| Crystal | Symmetry | System | Method | Remark | Result |
|---|---|---|---|---|---|
| tetragonal Ga3InPd18Ta2 | I4/mmm | - | HSE03 | - | density of states within about 0.4 eV of the Fermi level 0.280 states/eV per atom |
| Ni6AuZn5 | P2/m | (001) surface, 18.7 Å film | r2SCAN+rVV10 | doubtful: the cell's symmetry or starting geometry may have kept it from a lower structure | surface energy 2.04 J/m2 |